clean TiN(100), reaction RuCp2 → C10H9Ru* + H* (by C-H scission, with the H going to the surface's N; RuCp2 = bis(cyclopentadienyl)ruthenium) at a full inhibitor layer of butanal (bound by butanal → C4H7O* + ½ H2; 5.6 per nm²), 1.78 nm² of surface per supercell
functional: optB88-vdW//r²SCAN+rVV10
remark: not checked against measurements; a spectator ligand has slipped on or left its metal; the inhibitors move aside, over an unknown barrier
energy change of reaction from isolated reactants to adsorbed products: 2.73 eV

diamond cubic Si, oxygen interstitial adjacent to arsenic at a substitutional site, charge +1, atom: As with 4 Si at 2.38 to 2.43 Å and 1 O at 2.95 Å, part of the defect
functional: PBEsol ΔSCF on r²SCAN geometries
remark: such values missed their lab check; one k-point can split like atoms by about 0.3 eV
As 3d core-level binding energy shift relative to substitutional As on the Si site in charge state +1: -0.13 eV

perovskite BaZrO3, (001) film at 0% biaxial strain, space group C2/m, pseudocubic axes a ≤ b
functional: LDA
remark: the same calculation in PBEsol on the r2SCAN+rVV10 structure missed its lab check; its symmetry isn't settled
electronic contribution to the permittivity along a: 4.92
electronic dielectric constant ε∞ along b: 4.91
optical permittivity ε∞ along c: 4.96

the reaction SiHF2* → SiF2* + H* on Si-terminated CoSi2(111)
functional: harmonic transition-state theory on r²SCAN+rVV10//rev-vdW-DF2
remark: the same calculation in rev-vdW-DF2 missed its lab check on barriers
log₁₀ of the forward rate constant kf (s⁻¹) at 200 °C: 10.6
log₁₀ of the forward rate constant kf (s⁻¹) at 300 °C: 10.9
log₁₀ of the forward rate constant kf (s⁻¹) at 400 °C: 11.1
base-10 logarithm of the per-site reverse rate constant in s⁻¹ at 300 °C and unit coverages: 7.9

H_i in amorphous InGaZnO4 with a low mass density of 4.75 g/cm³, 168-atom supercell, sample 5
functional: DD-PBE0
remark: a learned potential made the glass; the activation energy is too high, to judge by measurements
long-range migration barrier from the lowest-energy site, charge state +1: 1.60 eV

α-cristobalite SiO2(101) with 4.9 single silanols per nm², reaction O-Sn(NMe2)3* + H → O-Sn(NMe2)2* + HNMe2 (ligand's removal by a hydrogen atom; following O-H* + Sn(NMe2)4 → O-Sn(NMe2)3* + HNMe2; the grafted Sn is bonded to one O of the surface), 1.63 nm² cell
functional: rev-vdW-DF2//r²SCAN+rVV10
remark: not checked against measurements; a barrierless path may exist; a lower path may exist; the surface has already gained unpaired spins
energy barrier measured from the adsorbed state: 0.73 eV
overall kinetic barrier for reaction and desorption (largest cumulative climb between any state and a later one): 0.83 eV

tetragonal Hf0.5Zr0.5O2 in P42/nmc with Ga at 6.25% and Sc at 6.25% of the cation sites and O vacancies at 3.12% of the O sites for charge neutrality, fully relaxed, single Hf14Zr14Ga2Sc2O62 SQS
functional: r²SCAN+rVV10
remark: this method missed its lab check; a more distorted form of the stress-free polar phase is lower
energy relative to the polar orthorhombic Pca2_1 phase: -21.3 meV per formula unit

transition state of the gas-phase protolysis Ni(CH2CHCH2)Cp + HCOOH → Ni(CH2CHCH2)(HCOO) + CpH, S = 0 pathway
functional: ωB97X-D3(BJ)
H-C distance (forming bond): 1.43 Å
forming-bond H-C Mayer BO: 0.46

gas-phase oxidative addition RhCp(CO) + H2 → RhH2Cp(CO)
functional: r²SCAN-D4//ωB97X-D3(BJ)
remark: the same calculation in ωB97M-V missed its lab check on transition metals' reaction enthalpies
heat of reaction ΔH at 298 K: -171.1 kJ/mol

HfI4 on (2×1) Si0.5Ge0.5(100) with the dimer dangling bonds saturated by hydrogen, one H per dimer atom, adsorbed without dissociation, 0.82/nm²
functional: HSE06-D3//r²SCAN+rVV10
remark: not checked against measurements; one random arrangement of the alloy
adsorbate binding energy Eb (more negative = stronger binding): -0.96 eV

monoclinic ZrO2 in P21/c, B on O's site, on the 4e site with 3 Zr + 1 O neighbours at a mean 2.21 Å
functional: r²SCAN with HSE06 band edges
zero-phonon transition energy for hole capture by the q = +3 defect: 3.01 eV
Franck–Condon shift for hole capture at charge +3: 1.78 eV
free-to-bound emission linewidth at 300 K (hole capture in charge state +3): 0.86 eV

perovskite SrTiO3 with 1 In for Ti and 1 Ta for Ti in 8 formula units, lowest arrangement found, stress-free, space group P1, pseudocubic axes a ≤ b ≤ c
functional: PBEsol
remark: not checked against measurements; functionals give different space groups; the cell is polar, so this may be a frozen ferroelectric's response; omits the quantum motion that keeps real SrTiO3 non-polar; includes local shifts around the defects
ionic polarization calculated from formal charges: 14.4 μC/cm²